Simulation summary

Crystal; Symmetry; Method; Volume [Å³/atom]
TiAl5; R-3c; LDA; 15.6